PW6B95-D3(BJ)//ωB97X-D3(BJ) predicts that the reactant complex of the gas-phase oxidative addition Ru(tmm)(CO)2 + CH3CH2I → Ru(C2H5)(tmm)I(CO)2 (singlet; tmm: trimethylenemethane) (remark: not checked against measurements) has an enthalpy at 298 K relative to the separated reactants of -98.0 kJ/mol. scalar-relativistic MP2 predicts that an isolated neutral Zn–Au atom pair (lowest electronic state found, relative to the separated-atom limit) (remark: not checked against measurements) has an interaction energy (0.9 Å apart) of 298.1 eV, an interaction energy (1 Å apart) of 187.4 eV, an interaction energy (1.1 Å apart) of 119.6 eV, an interaction energy (1.2 Å apart) of 75.39 eV, an interaction energy (1.3 Å apart) of 47.39 eV and an interaction energy (1.4 Å apart) of 29.48 eV. rev-vdW-DF2 predicts that the reaction ScCp2* → Sc(cyclo[CCHCHCHCH])(Cp)* + H* on Al/Sc-terminated Al3Sc(111) has a C-H distance in the transition state (breaking bond) of 1.35 Å, a magnitude of the transition state's imaginary frequency (rigid slab) of 809 cm-1, a net Bader charge on the adsorbate in the transition state of -0.56 e and a zero-point correction to the forward barrier of -0.19 eV. PBEsol on HSE06 geometries predicts that a Si dangling bond (backed by three N) (charge +1; 2.0 Å into the amorphous Si3N4 from the interface; nearest its centre are Si at 0.0 Å, N at 1.7 Å and N at 1.7 Å) in a stack of atomistic model 2 of a layer of SiO2 on top of Si3N4 (remark: atoms' shifts narrowly missed their lab check; one small model of the interface) has an initial-state Si 2p binding-energy shift caused by the defect (one atom 2.7 Å from the defect's centre, the lower in value of 2 sorts there) of 0.90 eV, an initial-state Si 2p binding-energy shift caused by the defect (one atom 2.7 Å from the defect's centre, the higher in value of 2 sorts there) of 1.31 eV, an initial-state Si 2p binding-energy shift caused by the defect (one atom 2.9 Å from the defect's centre) of 0.89 eV, an initial-state Si 2p binding-energy shift caused by the defect (one atom 3.0 Å from the defect's centre) of 0.65 eV, an initial-state N 1s binding-energy shift caused by the defect (one atom 3.1 Å from the defect's centre) of 0.76 eV and an initial-state Si 2p binding-energy shift caused by the defect (one atom 3.3 Å from the defect's centre) of 0.50 eV. r2SCAN+rVV10 predicts that the reaction O-H* + MgCp2 → O-Mg(C5H5)* + CpH (first ligand exchange) on alpha-cristobalite SiO2 (101) surface, single silanol coverage 4.9 /nm² (1.63 nm² slab cell) has a length of the new Mg-O bond in the product of 1.91 Å. r2SCAN-D4//ωB97X-D3(BJ) gives dissociative ionization of gaseous GeCl2(OH) to GeCl2⁺ + OH + 2e⁻ by electron impact (remark: not checked against measurements) a thermochemical threshold energy at 0 K of 12.29 eV. r2SCAN molecular dynamics predicts that one impact of a neutral 12 eV He atom on bare Si(100) p(2x2) slab with tilted dimers (incident along the normal, aimed at a point 0.1 Å from the middle of the widest gap between the top atoms, on a line that passes 2.00 Å from Si 1.4 Å below the top and 0.10 Å from Si 2.7 Å below the top, slab at 0 K, depths below the host's highest atom, negative above it) (remark: one trajectory, not a mean) has a kinetic energy of the slab (at 0.5 fs) of 0.00 eV, a kinetic energy of the slab (at 3.3 fs) of 0.00 eV, a kinetic energy of the slab (at 6 fs) of 0.00 eV, a kinetic energy of the slab (at 9 fs) of 0.03 eV, a kinetic energy of the slab (at 13.5 fs) of 1.14 eV and a kinetic energy of the slab (at 14.9 fs) of 2.21 eV. transition-state theory with Eckart tunneling on ωB97M-V//ωB97X-D3(BJ) predicts that the gas-phase reaction HfI4 + Si(OSiH3)3 → HfI3 + SiI(OSiH3)3 (second reactant: a molecular model of an E′ centre, which is a threefold Si with an unpaired electron; surface modeled: silica) (remark: not checked against measurements; another of the model's groups binds in the highest saddle, which may lie too low; overstated, as the saddle lies below the reactants; strong spin-orbit coupling is left out) has a log10 of the rate constant in cm³ molecule⁻¹ s⁻¹ (100 °C, high-pressure limit) of -15.5, a log10 of the rate constant in cm³ molecule⁻¹ s⁻¹ (200 °C, high-pressure limit) of -15.7, a log10 of the rate constant in cm³ molecule⁻¹ s⁻¹ (300 °C, high-pressure limit) of -15.8 and a log10 of the rate constant in cm³ molecule⁻¹ s⁻¹ (400 °C, high-pressure limit) of -15.8. PBE0-D3(BJ)//ωB97X-D3(BJ) predicts that the ligand redistribution SiF4(g) + AlH(CH3)2(g) → SiHF3(g) + Al(CH3)2F(g) (remark: not checked against measurements) has a transition-state enthalpy at 298 K (relative to the separated reactants, singlet path, step 1 of 2) of -17.0 kJ/mol. DFT (r2SCAN) gives the Σ35 (513)[11-2] symmetric tilt grain boundary in fcc Al (remark: this method missed its lab check) a grain boundary energy of 0.581 J/m² and an excess volume per area of 0.39 Å. DFT (r2SCAN) gives an In atom (bonded to 5 O at 2.05 to 2.29 Å) in non-crystalline In–Ga–Zn oxide with [In]:[Ga]:[Zn] = 2:1:1 (non-defective cell, melt-quench realization 6) (remark: such values missed their lab check, which had only other elements; a learned potential made the glass; the sign means little, as η is near 1) a quadrupole coupling C_Q of ¹¹⁵In of 229 MHz and a field-gradient asymmetry η of 0.91. B2GP-PLYP-D3(BJ)//ωB97X-D3(BJ) predicts that the gas-phase dissociative ionization e⁻ + RuCp(allyl)(CO) → RuCp(CO) + allyl⁺ + 2 e⁻ (remark: not checked against measurements) has a thermochemical threshold energy at 0 K of 11.93 eV. RPBE//rev-vdW-DF2 predicts that the dissociation of adsorbed CHCHCHCO into adsorbed CCHCHCO and H on Ru(0001) has an activation barrier from the adsorbed reactant of 0.28 eV. transition-state theory on r2SCAN+rVV10 gives the reaction Ru(tmm)(CO)3 → Ru(tmm)(CO)2* + CO (Ru(tmm)(CO)3 = tricarbonyl(trimethylenemethane)ruthenium) at a full inhibitor layer of acetylacetone (enol) (bound by Hacac + OH* → C5H7O2* + H2O; 3.3 per nm²), less one molecule per cell, on amorphous HfO2 film surface with an areal OH density of 6.7/nm² (supercell area 1.19 nm², p_gas = 10 Pa) (remark: not checked against measurements; from a constrained structure, not a true saddle; one patch of a glass that a learned potential made; with estimated vibrations) a log10 of the net rate per site in s⁻¹, ignoring competing reactions (150 °C) of -21.8, a log10 of the net rate per site in s⁻¹, ignoring competing reactions (250 °C) of -17.7 and a log10 of the net rate per site in s⁻¹, ignoring competing reactions (350 °C) of -14.9. DFT-PBEsol predicts that vacancy-compensated Er-doped HfO2 in the antipolar Pbca structure, 6.25% Er on cation sites, 1.56% V_O on O sites (fully relaxed, single Hf30Er2O63 SQS) (remark: not checked against measurements) has an energy relative to the polar Pca21 phase of -10.9 meV per formula unit. DFT (LDA) predicts that Sn-doped SrTiO3 perovskite (1 Sn replacing Ti per 8 f.u.) (stress-free, space group R3, pseudocubic axes a ≤ b ≤ c, single domain at 0 K and fixed strain) (remark: the same calculation in r2SCAN+rVV10 missed its lab check; seems to include a switch that may be irreversible; the cell is polar, so this may be a frozen ferroelectric's response; omits the quantum motion that keeps real SrTiO3 non-polar) has a permittivity between fields of ±1 MV/cm (along c) of 182, a polarization induced by 1 MV/cm (along c, in the stiffer sense) of 9.80 μC/cm², an energy density stored at 1 MV/cm (along c, in the stiffer sense) of 3.92 J/cm³, a polarization induced by 1 MV/cm (along c, in the softer sense) of 22.34 μC/cm² and an energy density stored at 1 MV/cm (along c, in the softer sense) of 4.02 J/cm³. HSE06 ΔSCF on r2SCAN+rVV10 geometries predicts that an N atom (bonded to 2 H and N, and to Mg of the surface; one of 2 alike) of intact adsorbed N2H4 on bare MgO(100) (coverage 0.71 per nm²) has a core-level N 1s binding energy (from the vacuum level of the adsorbate-free surface, calibrated to one measured line) of 405.80 eV. rev-vdW-DF2 predicts that the dissociation of adsorbed CH3CH2CH2CH2 into adsorbed CH3CH2CHCH2 and H on Rh(211) (remark: this method missed its lab check) has an activation barrier from the adsorbed reactant of 0.07 eV. RPBE//rev-vdW-DF2 predicts that the transformation of surface-bound Mo(NH3)F2 into surface-bound Mo(NH2)(HF)F on the Mo/N-terminated (001) facet of β-phase Mo2N (remark: this method puts whole depositions too far uphill) has a reaction energy (each species adsorbed separately) of 0.94 eV. hybrid DFT (HSE06) predicts that a vacancy on the Si sublattice (VSi) in zircon-type HfSiO4 (charge 0, spin 1, about C1 symmetry, nucleus: Hf with 8 O at 2.01 to 2.39 Å, 3.32 Å from the atom with the most spin) (remark: a lower, rearranged state exists; the state is in doubt; the isotropic part lacks core polarization) has an isotropic ¹⁷⁷Hf hyperfine coupling a of 5.34 MHz and an axial ¹⁷⁷Hf hyperfine coupling b (A∥ = a + 2b) of 1.45 MHz. HSE06 on r2SCAN geometries gives a Zn atom (bonded to 4 O at 1.90 to 2.01 Å) in non-crystalline In–Ga–Zn oxide with [In]:[Ga]:[Zn] = 2:1:2 (non-defective cell, melt-quench realization 1) (remark: such values missed their lab check; a learned potential made the glass) a quadrupole coupling C_Q of ⁶⁷Zn of -22.9 MHz. RPBE//rev-vdW-DF2 gives the reaction Ru(Me-amd)2* → Ru(Me-amd)* + Me-amd* on Al-terminated RuAl(100) (Me-amd: N,N'-dimethylacetamidinate) (remark: this method puts whole depositions too far uphill) a reaction energy (each species adsorbed separately) of -0.55 eV. PBE0-D3(BJ)//ωB97X-D3(BJ) gives the gas-phase DI channel e⁻ + Mg(SiH3)Cl → 2e⁻ + Mg(SiH3)⁺ + Cl (remark: not checked against measurements) a thermochemical threshold energy at 0 K of 11.27 eV. B2GP-PLYP-D3(BJ)//ωB97X-D3(BJ) predicts that the polar dissociation of an isolated RuOBr2 molecule to RuBr2⁺ and O⁻ by electron impact (remark: not checked against measurements; a ground state's spin is unsure) has a thermochemical threshold energy at 0 K of 12.67 eV.